First-principles data

Within r²SCAN+U, Li₂Mn(O₂)₃ [R3̄] is found to have a largest atomic magnetic moment of 2.56 μB, a saturation magnetic polarisation Js of 0.00 T and an energy advantage of parallel spin alignment over the best alternative arrangement of -27 meV per magnetic atom.
Within r²SCAN+rVV10, a (111)-oriented surface of CoO₂H [Pbcn] (non-spin-polarized) (remark: may be polar) is found to have a surface energy of 1.94 J/m2.